First-principles data

compound & symmetry & system & theory & result \\
\hline
palladium hydride & Fm-3m & - & r²SCAN & magnetization M 0.00 Bohr magnetons per atom \\
lithium disilicate & Pbcn & V_Si⁰ center, Si-rich limit & r²SCAN & formation energy 13.75 eV \\